The complex formed by an Y-for-Hf substitution and a Sr-for-Hf substitution (Y_Hf–Sr_Hf) in orthorhombic hafnium(IV) oxide [Pca2₁, no. 29] (charge 0, spin 1/2, about C1 symmetry, nucleus: O with 2 Hf at 2.06 Å, 1 Y at 2.25 Å and 1 Sr at 2.86 Å, 2.61 Å from the atom with the most spin) was studied in r2SCAN on HSE06 geometries (remark: a lower, rearranged state exists; the electron may be partly the host's own), where its nuclear quadrupole coupling constant of ¹⁷O equals 1.06 MHz and its net spin within the atom's Voronoi cell equals 0.073 electrons.

Within harmonic transition-state theory on r2SCAN+rVV10//rev-vdW-DF2, the reaction Al(CH3)2Cl* → Al(CH3)2* + Cl* on Al-terminated RuAl(100) precovered with 1.9 tmm per nm² (1.07 nm² cell, tmm: trimethylenemethane) (remark: the same calculation in rev-vdW-DF2 missed its lab check on clean surfaces' barriers; the barrier may be too high, as the path starts above the reactants' lowest state; the program warned about an electronic state; may be too fast, as any rise to the separated fragments isn't counted) is found to have a log10 of the forward rate coefficient in s⁻¹ at 200 °C of 3.4, a log10 of the forward rate coefficient in s⁻¹ at 300 °C of 4.9, a log10 of the forward rate coefficient in s⁻¹ at 400 °C of 5.9 and a log₁₀ of the reaction probability per gas-surface collision at 300 °C, without blocking by the layer of 0.0.

Within r2SCAN meta-GGA, an In atom (bonded to 5 O and 1 H; to 5 O without the defect; 1.99 Å from the defect) at an O vacancy holding one H (charge -1; as H on metal; the missing O was bonded to 3 In and 1 Zn; nearest metals In at 2.1 Å, In at 2.1 Å, Zn at 2.2 Å, In at 2.6 Å and Zn at 3.7 Å) in amorphous InGaZnO_x (In/Ga/Zn molar ratio 10/1/1) (remark: not checked against measurements; a learned potential made the glass; it may ionize in a larger cell; metals trap two of the electrons, and in HSE06 such forms are almost never as stable as charge +1; without the cell's charged background, about 0.2 eV higher per unit of positive charge; with the core hole its sign may differ) is found to have an initial-state In 1s core-level shift (CLS) from the mean In binding energy in the defect-free film of -0.19 eV and an initial-state indium 1s core-electron binding energy minus that of the same atom without the defect of -0.37 eV.

the gas-phase dissociation La(NH2)(NMe2)2⁻ → La(NMe2)2 + NH2⁻ was studied in ωB97M-V//ωB97X-D3(BJ) (remark: not checked against measurements), where its reaction energy for dissociation at 0 K equals 3.58 eV.

the gas-phase ion-pair formation e⁻ + Mn(OH)(Me-amd) → Mn(Me-amd)⁺ + OH⁻ + e⁻ (Me-amd: N,N'-dimethylacetamidinato) was studied in ωB97M-V//ωB97X-D3(BJ) (remark: not checked against measurements), where its thermochemical threshold at 0 K equals 8.66 eV.

Within r2SCAN on HSE06 geometries, the complex formed by a N-for-O substitution and a Mg-for-Hf substitution (N_O–Mg_Hf) in ordered Hf₀.₅Zr₀.₅O₂ [Pc, no. 7] (polar orthorhombic phase, Hf and Zr in alternate (001) planes, charge +2, spin 1/2, on the O site with 2 Hf and 1 Zr at a mean 2.11 Å, about C1 symmetry, nucleus: Hf with 6 O at 2.06 to 2.24 Å and 1 N at 2.31 Å, 2.31 Å from the atom with the most spin) is found to have a net spin within the atom's Voronoi cell of 0.004 electrons.

Within DFT (PBEsol), atomic hydrogen adsorbed on the (111) surface of cubic aluminium [Fm3̄m, no. 225] (bulk-terminated stepped (332) surface, B-type close-packed step with a triangular microfacet, 13.1 Å terraces, H at the step in an fcc hollow, one per 8.5 Å of step length, coordinated to 1 terrace and 2 step-edge Al atoms) is found to have a height h above the ideal (unrelaxed) step edge of 0.93 Å, a lateral offset from the unrelaxed step edge toward the lower terrace of -0.92 Å and a minimum H-Al distance of 1.91 Å.

polar orthorhombic (Pca21) ZrO2 with La on 6.25% of the cation sites and compensating vacancies on 1.56% of the O sites ((001) film at 0% biaxial strain, one quasi-random Zr30La2O63 cell, lowest unconstrained path found for polarization reversal in 32 formula units) was studied in HSE06 on r2SCAN+rVV10 geometries (remark: not checked against measurements), where its polarization switching barrier equals 24.2 meV per formula unit.